Simulation summary

DFT (r2SCAN) gives Ba4Tl3InBi4 in Cm a mean distance from the Bi site to its 7 nearest neighbours of 3.388 Å.